LAK on r²SCAN geometries run on low-density amorphous InGaZnO4 (4.75 g/cm³), O atom (bonded to 4 In; 2.64 Å from the defect) at an O vacancy (charge 0; the missing O was bonded to 3 In; nearest metals In at 1.9 Å, In at 2.1 Å, In at 2.4 Å, Ga at 3.3 Å and Ga at 3.6 Å) (remark: such values missed their lab check; a learned potential made the glass) finished: electric quadrupole coupling constant C_Q of the O-17 nucleus = -3.37 MHz